{"compound": "free-standing (-111) slab of monoclinic (P21/c) HfO2 with 5 cation layers", "system": "with 1 HF taken up on each face per 44 Å² cell", "method": "one-shot HSE06 on r2SCAN+rVV10 orbitals and geometries", "remark": "not checked against measurements", "E_surf (mean of both faces, relative to the crystal and free HF at 0 K) [J m-2]": 0.4, "excess energy over the bulk monoclinic (P21/c) polymorph and free HF molecules at 0 K [meV per cation]": 120.3, "average adsorption energy E_ads per HF molecule, referenced to the clean slab (negative if favourable) [eV]": -1.870}
{"compound": "pristine Cu(111)", "system": "ordered monolayer of the alcohol C18H38O (R-OH → RO* + ½ H2, R = octadecyl), 4.55 molecules per nm², 1 per cell", "method": "BEEF-vdW on rev-vdW-DF2 geometries", "remark": "this kind of calculation missed its lab check; such changes were mostly too negative", "work-function modification Δϕ due to the coating [eV]": -1.50}
{"compound": "interstitial F at the coincidence interface of Al3Sc(111) with two sheets of graphene", "system": "most stable interstitial site, one solute atom per 0.87 nm², matched at 3:16 surface cells, rotated by 30°, graphene strained by 1.8% and 1.8%", "method": "r2SCAN+rVV10", "remark": "not checked against measurements; an idealized interface, with no sites tried inside the graphene", "ΔE_seg (bulk interstitial reference in Al3Sc, negative = segregation favored) [eV]": -2.43}
{"compound": "gas-phase EI fragmentation pathway TaCl2Br + e⁻ → TaCl2 + Br⁺ + 2e⁻", "method": "B2GP-PLYP-D3(BJ)//ωB97X-D3(BJ)", "remark": "not checked against measurements; a ground state's spin is unsure", "0 K thermochemical threshold energy [eV]": 15.79}